First-principles data

Compound; Symmetry; Case; Method; Remark; Result
(100) CrB-type manganese monoboride surface; -; 8.7 Å film; HSE06; -; "DOS near E_F (about ±0.2 eV) 0.283 states/eV per atom; spin polarization near the Fermi level 20.81 %; largest single-site spin moment (m_max) 3.780 μ_B"
Al; R-3m; (0001) surface, 14.0 Å film; HSE06; doubtful; DOS near E_F (about ±0.2 eV) 0.462 states/eV per atom
Mg5Zn4; I4/mmm; (100) surface, 17.5 Å film; r2SCAN+D3(BJ)-ATM; -; DOS near E_F (about ±0.2 eV) 0.366 states/eV per atom
AgCuZn2; R-3m; (11-20) surface, 4.1 Å film; vdW-DF-C09; doubtful; DOS near E_F (about ±0.2 eV) 0.350 states/eV per atom
VRh4Pt4; I4/mmm; (110) surface, 11.5 Å film; HSE06; -; DOS near E_F (about ±0.2 eV) 0.657 states/eV per atom
SrPdAl3; -; (100) film, about 13 Å thick; PBEsol; doubtful; DOS near E_F (about ±0.2 eV) 0.524 states/eV per atom
Mg6In2N; Fm-3m; -; vdW-DF3-opt1; -; DOS near E_F (about ±0.2 eV) 0.455 states/eV per atom
SrPdCuGe2; I-4m2; (100) surface, 8.6 Å film; LDA; -; DOS near E_F (about ±0.2 eV) 0.612 states/eV per atom
strontium nickel copper silicide SrNiCuSi; R3m, #160; (11-20) slab, 8.1 Å film; r2SCAN; -; DOS near E_F (about ±0.2 eV) 0.545 states/eV per atom
Pt-Zn-Ga compound Pt2ZnGa2; P4/mbm, #127; (100) slab, 10.4 Å film; r2SCAN+SOC; -; DOS near E_F (about ±0.2 eV) 0.431 states/eV per atom
Ti-Ta-Al compound TiTaAl; P63/mmc, #194; (10-10) slab, 7.9 Å film; r2SCAN; -; DOS near E_F (about ±0.2 eV) 0.840 states/eV per atom
titanium tungsten cobalt germanide Ti2WCo3Ge3; Amm2, #38; -; r2SCAN; -; "DOS near E_F (about ±0.2 eV) 0.560 states/eV per atom; spin polarization near the Fermi level -0.48 %; largest single-site spin moment (m_max) 0.950 μ_B"
magnesium lanthanum arsenide Mg2LaAs2; -; (10-11) film, about 10 Å thick (on the ordered crystal's own axes), with Bi for the outermost As; r2SCAN-L; -; DOS near E_F (about ±0.2 eV) 0.565 states/eV per atom
iridium oxide; P42/mnm, #136; -; PBEsol; -; DOS near E_F (about ±0.2 eV) 0.474 states/eV per atom
Mo-Mn-Fe-Ga compound MoMnFeGa; F-43m, #216; (110) slab, 8.2 Å film; PBEsol; -; "DOS near E_F (about ±0.2 eV) 0.752 states/eV per atom; spin polarization near the Fermi level -50.13 %; largest single-site spin moment (m_max) 2.847 μ_B"
La-Pd-Ga compound LaPd2Ga; P63/mmc, #194; (10-10) slab, 11.4 Å film; OFR2; -; DOS near E_F (about ±0.2 eV) 0.586 states/eV per atom